DFT results

Formula & Space group & Case & Theory & Remark & Result \\
\hline
Ru4 Si1 V2 Zn1 & P4/nmm, no. 129 & (100) biaxial strain, ε = +4.5% & r2SCAN & doubtful & energy relative to the unstrained cell 64.68 meV/atom \\
Sr3BiO6 & R-3 & -0.5% uniaxial strain along [0001] & MACE-MPA-0 (machine-learned potential) & - & energy relative to the unstrained cell 0.114 meV/atom; uniaxial stress, positive in tension -0.424 GPa \\
Br4 Na2 Zn1 & Cmmm, no. 65 & (001) biaxial strain, ε = -1% & PBEsol & - & energy relative to the unstrained cell 0.768 meV/atom; mean in-plane stress, positive in tension -0.326 GPa \\
I2 Pd1 Te1 & P2$_1$/m, no. 11 & shear strain of +0.75% between the [100] and [010] directions & rev-vdW-DF2 & - & energy relative to the unstrained cell 0.091 meV/atom; shear stress 0.128 GPa \\
UNi5 & F-43m & +3% biaxial strain in the (111) plane & r2SCAN+SOC & - & energy relative to the unstrained cell 21.94 meV/atom; mean in-plane stress, positive in tension 9.010 GPa \\
RbCl2 & I4/mmm & +3% biaxial strain in the (110) plane & r2SCAN & - & energy relative to the unstrained cell 4.402 meV/atom; mean in-plane stress, positive in tension 0.608 GPa \\
Au2Ag3 & Immm & +1.8% shear strain between [010] and [100] & EAM (force field) & - & energy relative to the unstrained cell 0.848 meV/atom; shear stress 0.900 GPa \\
Ba1 Cu2 O2 & I4$_1$/amd, no. 141 & +3% (110) biaxial strain, out-of-plane dimension fixed & PET-OMAD-S (machine-learned potential) & - & energy relative to the unstrained cell 14.95 meV/atom; mean in-plane stress, positive in tension 4.549 GPa \\
Cu2ZnGeTe4 & I-4 & +1.5% uniaxial strain along [001], other dimensions held & r2SCAN & - & energy relative to the unstrained cell 1.356 meV/atom; uniaxial stress, positive in tension 1.115 GPa \\
Au2AgIn2Sn & R3m & -3.6% biaxial strain in the (0001) plane, other dimensions held & PET-MAD-S 1.6 (machine-learned potential) & - & energy relative to the unstrained cell 32.04 meV/atom; mean in-plane stress, positive in tension -6.830 GPa \\
Al2 Ir1 Mg4 Pt1 & P$\bar{6}$m2, no. 187 & +2% (0001) biaxial strain, out-of-plane dimension fixed & SCAN+rVV10 & doubtful & energy relative to the unstrained cell 12.41 meV/atom \\
Al2 Cr1 Fe5 & I4/mmm, no. 139 & under uniaxial strain of +1.2% in the [001] direction & LDA & - & energy relative to the unstrained cell 0.738 meV/atom; uniaxial stress, positive in tension 1.711 GPa \\